DFT results

Task: estimate the HSE result for Al$_{5}$P$_{2}$As$_{2}$N (space group R3m, no. 160).
Answer: calculated VBM–CBM gap 0.67 eV

Q: What does BLYP give for the sodium silver gold sulfide NaAg$_{2}$AuS$_{2}$ (space group C2/m, no. 12)?
A: The calculated VBM–CBM gap is 1.69 eV.

Task: estimate the MACE-MPA-0 (machine-learned potential) result for Ba$_{2}$Ca$_{2}$SiGeTe$_{8}$ (space group Pm, no. 6).
Answer: lowest Γ-point phonon frequency excluding acoustic modes (imaginary reported as negative) -43.21 cm-1

Q: What does HSE give for the Pd-In-Sn compound Pd$_{6}$InSn (space group Fm$\bar{3}$m, no. 225) (remark: doubtful: it includes the strain energy of another functional's geometry)?
A: The formation energy from the elements is -0.66 eV/atom.

Q: What does GGA-PBEsol give for LaGe2TaO8 (space group I-4) (remark: without LO-TO splitting)?
A: The top zone-centre optical mode is 765 cm-1.

Task: estimate the MACE-MPA-0 (machine-learned potential) result for Bi2Sb4O8Te (space group P-1).
Answer: Hill shear modulus 10.83 GPa, Young's modulus E in the Hill approximation 24.66 GPa, Poisson's ratio (Voigt–Reuss–Hill average) 0.138, longitudinal sound speed in the polycrystalline material 2.134 km/s, transverse acoustic velocity v$_{T}$ in polycrystalline form 1.383 km/s and θ$_{D}$ from the mean sound velocity 159.6 K

Q: What does GGA-PBEsol give for the cesium thallium indium iodide CsTlIn$_{2}$I$_{4}$ (space group P2/m, no. 10) (uniaxially strained by -0.5% along [010])?
A: The orientationally averaged electronic relative permittivity ε$_{r}$,∞ is 5.620 and the polarization-averaged long-wavelength refractive index is 2.371.

Q: What does mBEEF give for the barium nickel silicide BaNiSi$_{2}$ (space group R3m, no. 160)?
A: The calculated VBM–CBM gap is 0.00 eV.

Q: What does RS-DDH give for RbK3Zn2Se4 (space group Cm)?
A: The calculated VBM–CBM gap is 3.84 eV.

Task: estimate the MACE-MPA-0 (machine-learned potential) result for the Ta-Pt compound TaPt$_{5}$ (space group C2/m, no. 12) (+1.5% (001) biaxial strain).
Answer: lowest Γ-point phonon frequency excluding acoustic modes (imaginary reported as negative) 80.82 cm-1

Task: estimate the r²SCAN result for Sc$_{2}$TeSe$_{3}$ (space group P1, no. 1) (biaxially strained by -4.5% in the (010) plane, cell otherwise fixed).
Answer: lowest Γ-point phonon frequency excluding acoustic modes (imaginary reported as negative) 48.33 cm-1

Task: estimate the GGA-PBEsol result for LiCdPTe$_{4}$ (space group I$\bar{4}$, no. 82).
Answer: electron band mass 0.69 mₑ